Calculated properties

Compound, Symmetry, System, Theory, Electronic band gap from the Hammer–Hansen–Nørskov (RPBE) functional [eV]
Cu6 Na1 O18 Rh9, P31m, compare: mixture, RPBE, 0.00
Ir2PtGe7, I4/mmm, compare: mixture, RPBE, 0.00
Ac3 Ba1 Cu2 N4, Amm2, compare: mixture, RPBE, 0.00
Fe2P-type Pt2Ge, -, compare: structure, RPBE, 0.00